Computed values

V2Mn3Al in P-3m1, (11-20) surface by r²SCAN => γ_surf 2.08 J/m^2
Y₃Au₄Ga₇ (100) surface in No. 12 by r²SCAN => γ_surf 1.13 J/m^2
CeNiTeO₆ (100) surface in No. 102 by r²SCAN+U => γ_surf 1.04 J/m^2
Bi₂Sn₂Te₅ (0001) surface in No. 164 by r²SCAN => γ_surf 0.04 J/m^2
Mg₂Al₂Se₄S (0001) surface in No. 164 by r²SCAN+rVV10 => γ_surf 0.12 J/m^2
Ca₃SnTe₄ (001) surface in No. 123 by r²SCAN+rVV10 => γ_surf 0.40 J/m^2
LiSrTa₂O₆F (031) surface in No. 74 by r²SCAN => γ_surf 1.23 J/m^2
MgSn₂As₂ (021) surface in No. 36 by r²SCAN+rVV10 => γ_surf 0.53 J/m^2
Ag₃In₂ (011̄1) surface in No. 164 by r²SCAN => γ_surf 0.34 J/m^2
CaPbZr2O6 in P1, (110) surface by r²SCAN => γ_surf 1.23 J/m^2
cubic dimagnesium silicide (111) surface by r²SCAN+rVV10 => γ_surf 0.77 J/m^2
thallous borohydride (TlBH₄) in No. 137, (110) surface by r²SCAN => γ_surf 0.10 J/m^2